Computed values

Task: estimate the HSE06 ΔSCF on r2SCAN geometries result for an O atom (neighbours Ga at 2.10 Å (which has 4 O), In at 2.13 Å (5 O), In at 2.13 Å (6 O), In at 2.19 Å (6 O); 3.84 Å from the defect) at interstitial H (charge -1; as H on metal; nearest metals Ga at 1.7 Å, Zn at 1.8 Å, Zn at 2.1 Å, Zn at 3.3 Å and Ga at 3.7 Å) in a-InGaZnO4 at a low density of 5.53 g/cm³ (remark: not checked against measurements; a learned potential made the glass; usually not the lowest form at this charge; includes a lasting rearrangement of the glass; without the cell's charged background, about 0.2 eV higher per unit of positive charge).
Answer: O 1s binding energy relative to the average for oxygen in the defect-free film -0.18 eV

Task: estimate the PBEsol ΔSCF on r2SCAN+rVV10 geometries result for an O atom (bonded to C and Al; accepting 2 H bonds from N) of intact adsorbed AlMe2(OiPr) on NH2/NH3-terminated AlN(0001) (3:1, one adsorbate on each top Al atom) (coverage 1.00 per nm²) (remark: not checked against measurements; the slab has an unscreened polarization field).
Answer: O 1s core-level shift with respect to O bound to C and Al in gaseous dimethylaluminum isopropoxide -1.92 eV

Q: What does r2SCAN ΔSCF give for an O atom (bonded to 2 Hf at 1.98 to 2.04 Å and 1 Ti at 2.22 Å; 2.2 Å into the amorphous HfO2 from the electrode's outer plane) in a stack of amorphous HfO2 sandwiched between TiN(001) electrodes (remark: atoms' shifts narrowly missed their lab check; one small model of the interface; the stack has a lower, rebuilt form; the shift's zero is unsure by a few tenths of an eV)?
A: The oxygen 1s binding energy minus its average over the amorphous HfO2 region 3 to 5.5 Å away from the metal is -0.34 eV.

Task: estimate the r2SCAN ΔSCF result for an O atom (neighbours In at 2.06 Å (which has 5 O), In at 2.08 Å (4 O), In at 2.09 Å (5 O)) in amorphous In-Zn oxide (In:Zn = 1:2) (defect-free, quenched sample 2) (remark: not checked against measurements; a learned potential made the glass).
Answer: O 1s binding energy relative to the average for oxygen in the defect-free film 0.18 eV

Task: estimate the HSE06 ΔSCF result for an O atom (bonded to 3 Y at 2.15 to 2.18 Å; 5.2 Å into the amorphous Y2O3 from the interface) in a stack of amorphous SiO2 with an amorphous Y2O3 overlayer (remark: atoms' shifts narrowly missed their lab check; one small model of the interface).
Answer: O 1s chemical shift from the average binding energy in the bulk-like region of the amorphous Y2O3 -0.20 eV

Task: estimate the r2SCAN ΔSCF on HSE06 geometries result for an O atom (bonded to 3 Al at 1.74 to 1.91 Å; 2.8 Å from the defect's centre; 3.2 Å into the amorphous Al2O3 from the interface) at an O vacancy with added N (charge 0; spin moment 1 μB; 5.3 Å into the amorphous Al2O3 from the interface) in a stack of amorphous In3GaZn2O8 with an amorphous Al2O3 overlayer (remark: atoms' shifts narrowly missed their lab check; one small model of the interface; the mean of any spin-split line).
Answer: O 1s BE shift vs. the same atom without the defect -0.14 eV

Q: What does PBEsol ΔSCF on r2SCAN+rVV10 geometries give for an O atom (bonded to C, and to 2 Mo of the surface; one of 2 alike) of intact adsorbed tricarbonyl(1,3-cyclohexadiene)ruthenium on clean (110) surface of molybdenum (coverage 0.89 per nm²) (remark: not checked against measurements)?
A: The core-level O 1s binding-energy shift (relative to O bonded to C in gaseous Ru(chd)(CO)3, after adding the adsorbate-free surface's work function) is -2.90 eV.

Task: estimate the HSE06 ΔSCF on r2SCAN+rVV10 geometries result for an O atom (in Cl2HMoO2; bonded to Mo) of reacted MoO2Cl2 (turned into Cl2HMoO2 (with H from the slab, on Si)) on Si(110) surface with each outermost Si atom capped by one H atom (coverage 0.80 per nm²) (remark: not checked against measurements; other products may be lower; less sure, as electrons probably drifted into a level that the hole pulls down).
Answer: EB(O 1s) − EB(O 1s, O bonded to Mo in MoO2Cl2 gas) -2.45 eV

Task: estimate the HSE06 ΔSCF on r2SCAN geometries result for an O atom (neighbours In at 2.13 Å (which has 5 O), In at 2.17 Å (6 O), In at 2.19 Å (5 O), In at 2.19 Å (6 O); 2.37 Å from the defect) at an O vacancy holding one H (charge +1; as H on metal; the missing O was bonded to 4 In; nearest metals In at 2.0 Å, In at 2.3 Å, In at 2.6 Å, In at 2.6 Å and In at 3.5 Å) in amorphous In-Ga-Zn oxide (In:Ga:Zn = 4:1:1) (remark: not checked against measurements; a learned potential made the glass; without the cell's charged background, about 0.2 eV higher per unit of positive charge).
Answer: O 1s binding energy relative to the average for oxygen in the defect-free film 0.36 eV

Task: estimate the PBEsol ΔSCF on r2SCAN+rVV10 geometries result for an O atom (bonded to C, and to Ru of the surface) of intact adsorbed tBuCOOH on bare Ru(0001) (coverage 0.99 per nm²) (remark: not checked against measurements).
Answer: core-level O 1s binding-energy shift (relative to O bonded to C in gaseous tBuCOOH, after adding the adsorbate-free surface's work function) -0.55 eV

Task: estimate the r2SCAN ΔSCF on HSE06 geometries result for an O atom (bonded to 4 Hf at 2.03 to 2.32 Å; 2.5 Å from the defect's centre; 3.3 Å into the amorphous HfO2 from the interface) at an O vacancy (charge 0; 4.4 Å into the amorphous HfO2 from the interface) in a stack of amorphous HfO2 on amorphous In3GaZn2O8 (remark: atoms' shifts narrowly missed their lab check; one small model of the interface).
Answer: O 1s BE shift vs. the same atom without the defect 0.06 eV

Task: estimate the HSE06 ΔSCF result for an O atom (bonded to 2 Si at 1.61 to 1.62 Å with an angle of 159°; 3.5 Å from the defect's centre; 0.2 Å into the Si from the interface) at a Si dangling bond (backed by three O) (charge 0; spin moment 1 μB; 2.6 Å into the amorphous SiO2 from the interface) in a stack of SiO2/Si(001) stack (structure 2) (remark: atoms' shifts narrowly missed their lab check; one small model of the interface; the mean of any spin-split line).
Answer: O 1s BE shift vs. the same atom without the defect 0.01 eV